A surface Ir atom (bonded to 9 Ir, and to Hf of the adsorbate; level with the adsorbate-free surface's top heavy atom; one of 2 alike) beside the adsorbed product of the step HfCl4 → HfCl3* + Cl* on pristine iridium (111) substrate (coverage 0.98 per nm²) was studied in PBEsol ΔSCF on r²SCAN+rVV10 geometries (remark: its lab check passed, but had no case like this; the product may have lower forms), where its core-level Ir 4f7/2 binding energy (from the Fermi level, calibrated to one measured line) equals 60.28 eV and its core-level Ir 4f7/2 binding-energy shift (relative to the substrate's own line) equals -0.52 eV.